Sr/Ta co-substituted Hf₀.₅Zr₀.₅O₂ (monoclinic, P21/c) with cation fractions of 6.25% and 12.5%, respectively, σ = 0, single SQS configuration, Hf₁₃Zr₁₃Ta₄Sr₂O₆₄ / r²SCAN+rVV10 / mean Bader charge of Ta 3.02 e / mean Bader charge of Hf 2.72 e / mean Bader charge of Zr 2.68 e / mean Bader charge of Sr 1.58 e / mean Bader charge of O -1.34 e
tetragonal P42/nmc Hf₀.₅Zr₀.₅O₂ with Ba and Ta substituting 3.12% and 6.25% of the cations, respectively, σ = 0, single SQS configuration, Zr₁₅Hf₁₄Ta₂BaO₆₄ / r²SCAN+rVV10 (remark: the tetragonal cell is distorted, and is tetragonal only on average) / mean Bader charge of Ta 3.00 e / mean Bader charge of Hf 2.73 e / mean Bader charge of Zr 2.69 e / mean Bader charge of Ba 1.54 e / mean Bader charge of O -1.35 e